DFT results

We ran BEEF-vdW on rev-vdW-DF2 geometries on an ordered monolayer of the carboxylic acid C11H5F17O2 (R-COOH → RCOO* + ½ H2, R = 1H,1H,2H,2H-perfluorodecyl) on clean aluminum (111) surface (2.42 molecules/nm², 1 per cell) (remark: not checked against measurements) and found that its work function of the surface without the monolayer is 4.27 eV.